{"compound": "tetragonal tungsten trioxide", "space_group": "P4/nmm, #129", "method": "r2SCAN", "enthalpy of formation [eV/atom]": -2.30, "lab value": "WO3 (P21/c): formation enthalpy -200 kcal/mol, or -2.17 eV/atom"}
{"compound": "rhombohedral VCoNiSi3", "space_group": "R3m, #160", "system": "neutral vanadium vacancy (Vac_V), supercell size: 24 atoms", "method": "PBEsol", "computed widest gap in the density of states around EF [eV]": 0.224, "computed energy separation between the highest filled and lowest empty states [eV]": 0.000}
{"compound": "B-Nb2O5", "space_group": "C2/c", "system": "N substituting for O (next to 1 Nb), 1 in 20", "method": "LDA", "total spin moment per cell [μ_B]": 1, "largest on-site spin moment [μ_B]": 0.611}
{"compound": "orthorhombic In4PSb3", "space_group": "Pmm2, #25", "method": "PET-OMat-S (machine-learned potential)", "G_VRH [GPa]": 21.00, "VRH-averaged elastic modulus E [GPa]": 53.67, "Poisson's ratio (Hill)": 0.278, "Vickers hardness (empirical model) [GPa]": 3.171, "aggregate compressional wave velocity VP [km/s]": 3.602, "transverse elastic wave velocity in the polycrystal [km/s]": 1.998}
{"compound": "CsCl-type ScAg", "system": "(110) surface, t_film = 9.6 Å", "method": "PET-OMat-S (machine-learned potential)", "specific surface energy [J m⁻²]": 1.02}
{"compound": "orthorhombic palladium monosilicide", "system": "Ag-on-Pd substitution (Ag_Pd), 1 out of 16", "method": "PBEsol", "cell length a [Å]": 5.592, "b lattice parameter [Å]": 3.424, "cell length c [Å]": 6.121, "doped-site bond distance d_avg, averaged over the 10 nearest neighbours [Å]": 2.695, "atomic volume change ΔΩ/Ω0 [%]": 0.776}
{"compound": "wurtzite zinc sulfide", "system": "P-on-S substitution (P_S), 1 out of 18", "method": "LDA", "remark": "doubtful: it includes the strain energy of another functional's geometry", "substitutional energy [eV]": 2.64}
{"compound": "monoclinic SrCaZn4P4", "space_group": "C2/m, #12", "method": "r2SCAN", "enthalpy of formation [eV/atom]": -0.83}